Calculated properties

## elementary step CH2NH* + * → CH2* + NH* on Mo(110)
optB88-vdW//rev-vdW-DF2 results
remark: not checked against measurements
surface reaction energy ΔE, each adsorbate in its own cell: -0.97 eV

## reaction cyclo[C(CH2CH3)CH2CHCHCHCH]* → PhEt* + H* on Ru(10-11), PhEt: ethylbenzene
optB88-vdW//rev-vdW-DF2 results
remark: not checked against measurements
surface reaction energy ΔE, each adsorbate in its own cell: -0.66 eV